## ZnGaGeN3 (P2_1)
DFT (r2SCAN) results
lattice thermal conductivity in its best direction at 300 K by the Boltzmann equation in r2SCAN: 79.14 W/(m K)

## MgP4 (magnesium tetraphosphide) (P2_1/c)
DFT (r2SCAN) results
net moment: 0.0 μB/atom

## BiOF2 (P-1)
HSE06+D3 results
calculated band gap: 2.4 eV

## VS (vanadium(II) sulfide) (P6_3/mmc)
r²SCAN+rVV10 results
energy of formation: -1.3 eV/atom
measured: formation enthalpy -188 kJ/mol (B8, 298 K)